Computed values

Sc2B3C (Imm2) by RPA@r2SCAN → ΔHf -0.8 eV/atom
Sr2CaAg3 (P4/mmm, #123) by HSE12 → density of states N(E) averaged over approximately EF ± 0.2 eV 0.636 states/eV per atom